DFT results

| formula | system | functional | remark | O 1s XPS binding energy shift (initial-state approximation) referenced to the mean of all O sites in the defect-free film [eV] |
|---|---|---|---|---|
| amorphous InGaZnO₄ | O atom (neighbours Ga at 1.88 Å (which has 4 O), Zn at 2.04 Å (4 O), Zn at 2.04 Å (5 O), In at 2.14 Å (5 O)), defect-free, melt-quenched sample 6 | r²SCAN | not checked against measurements; a learned potential made the glass | 0.71 |